DFT results

When Sc substituting for Ca in tetragonal Ca2LaIn9 [P4/mmm] (1 in 4) is calculated with WC, the density of states N(E) averaged over approximately EF ± 0.4 eV is 0.506 states/eV per atom.
We ran r2SCAN+D4 on a neutral Rb-on-Cs antisite in CsRbLa2O4 [P-6m2] (32-atom cell, from the pure elements) and found that its ΔEf is -0.03 eV.
When tetragonal Y2Pd12BiSb [I4/mmm] is calculated with BEEF-vdW, the enthalpy of formation is -0.58 eV per atom.
When the TiNiSi-type TiPtGe (001) surface (11.2 Å film) is calculated with hybrid DFT (HSE06), the electron work function is 4.45 eV.